As measured, unstrained B2O3 (amorphous) has an optical gap of 7.2 eV. B2O3 (R-3c) (+1% biaxial strain in the (0001) plane) was studied in PBE0@PBE, where its calculated band gap equals 7.32 eV.
In the lab, AlN (P63mc) shows a = 3.112, c = 4.981 Å (wurtzite) and a density of 3.255 g/cm³. AlN was studied in PBEsol, where its lattice constant a equals 3.113 Å, its lattice constant c equals 4.982 Å, its density equals 3.256 g/cm³ and its mean distance to the nearest neighbour equals 1.891 Å.
hexagonal Co₆MoW (P6̄m2, No. 187) (-0.5% biaxial strain in the (0001) plane) was studied in PBEsol, where its lattice constant a equals 5.025 Å, its lattice constant c equals 4.057 Å, its density equals 11.85 g/cm³, its mean distance to the nearest neighbour equals 2.459 Å, its shortest distance from W to its first shell of neighbours equals 2.513 Å and its longest distance from W to its first shell of neighbours equals 2.520 Å.
FeCoPdNi (Pmmm) (+3.6% shear strain between [001] and [100]) was studied in PET-OMat-S (machine-learned potential), where its energy relative to the unstrained cell equals 5.620 meV/atom and its shear stress equals 4.076 GPa.